[r²SCAN+rVV10] hydrogenated amorphous silicon carbonitride (SiCN:H) with 21% H (modelled as Si46N32C26H28), reaction Si-H + HF → Si-F + H2 of one molecule with one Si-H bond, at one 1.49 Å bond picked as typical, with the attacked Si bonded to H at 1.49, N at 1.80, C at 1.88 and C at 1.96 Å, and the leaving H to 1 Si, in the product (remark: the glass is a bond-switching model): partial charge of the attacked silicon from Bader analysis = 2.94 e, Bader charge of the molecule-derived F = -0.88 e